Calculated properties

At the ωB97X-D3(BJ) level, gaseous SiMe(CF3) (name: methyl(trifluoromethyl)silicon) shows a distance from the Si centre to the nearest ligand C atom of 1.879 Å, a longest Si–C distance from the central atom to a ligand of 1.977 Å and a ∠C–Si–C of 94 deg.
At the rev-vdW-DF2 level, a 4-atom Mo cluster on bare monoclinic HfO2(-111) (unreacted with the surface) (remark: the same calculation in r2SCAN+rVV10 missed its lab check) shows an energy of the heaped or upright form less the flat-lying form of -0.01 eV.
According to r2SCAN, Mn at the (10-12)[1-210] symmetric tilt grain boundary in hcp Ru (solute in place of Ru, solute density per area 1.46 nm⁻²) has a minimum Mn-Ru distance of 2.51 Å, a Bader charge of the Mn solute of 0.64 e and an expansion normal to the boundary relative to the clean boundary of -0.03 Å.
According to transition-state theory on optB88-vdW//r²SCAN+rVV10, (diethylamino)trimethylsilane adsorbed on Mo(110) (clean surface) (simulation cell cross-section 1.12 nm²) (remark: not checked against measurements) has an Arrhenius activation energy for molecular desorption (250 °C) of 1.01 eV, a log10 of the molecular desorption rate constant in s⁻¹ at 150 °C of 6.9, a log10 of the molecular desorption rate constant in s⁻¹ at 250 °C of 9.3, a log10 of the molecular desorption rate constant in s⁻¹ at 350 °C of 10.8 and a log10 of the molecular desorption rate constant in s⁻¹ at 450 °C of 11.9.
According to scalar-relativistic CCSD(T), an isolated pair of neutral Ne and Os atoms (lowest electronic state found, classical scattering by the repulsive part of the potential, by centre-of-mass energy) (remark: not checked against measurements) has a momentum transfer cross-section σ_mt at a collision energy of 100 eV of 3.34 Å² and a momentum transfer cross-section σ_mt at a collision energy of 300 eV of 2.00 Å².
According to ωB97M(2)//PBE0-D3(BJ), the gas-phase reaction SiHMe(OEt)2 + HF → SiHMeF(OEt) + EtOH (remark: not checked against measurements; the barrier from the reactants' complex may be much higher) has a one-step enthalpic barrier at 298 K, measured from the isolated reactants of 49.0 kJ/mol.
At the B2GP-PLYP-D3(BJ)//ωB97X-D3(BJ) level, the gas-phase dissociation Mg(iPr-amd)2 → Mg(iPr-amd) + iPr-amd (iPr-amd: N,N'-diisopropylacetamidinato) (remark: not checked against measurements) shows a BDE at 0 K of 4.74 eV.
At the ωB97M-V without VV10//ωB97X-D3(BJ) level, gaseous SiH2(NEt2)2 (name: bis(diethylamino)silane (BDEAS)) (remark: not checked against measurements) shows an isotropic static electronic polarizability of 21.3 Å^3.
According to PBEsol, Si randomly substituted for Ti in TiSi₂ (Fddd) (defect-to-lattice-site ratio 6.2:100, corresponding to 19% of the titanium positions) (remark: many defects may have changed form on relaxing) has a d_min(Ti–Ti) of 3.01 Å, a shortest Ti–Si distance of 2.46 Å and a d_min(Si–Si) of 2.33 Å.
At the r²SCAN with HSE06 band edges level, the point defect Asᵢ in HfZrO₄ (P2₁) (ordered phase of the alloy) (remark: a lower state may be missing; the guest may have taken a host atom's site) shows a minimum stable charge q_min of -3 e.
At the r2SCAN level, an N dangling bond (backed by three Si) near the interface of Si3N4 on Si(111) (5.1 Å inside amorphous Si₃N₄ from interface 1, E_F set at E_V of Si, exchange with H₂ molecules) (remark: one site in one model; not checked against measurements) shows a formation energy starting from the H-saturated site, charge state q = -1 of 0.84 eV.
According to HSE06 on r²SCAN geometries, a Ga atom (bonded to 4 O at 1.82 to 1.85 Å) in a-In-Ga-O (cation ratio In:Ga = 3:1) (quenched structure 4, no defects) (remark: such values missed their lab check; a learned potential made the glass) has a gallium-71 quadrupolar coupling C_Q of 8.9 MHz.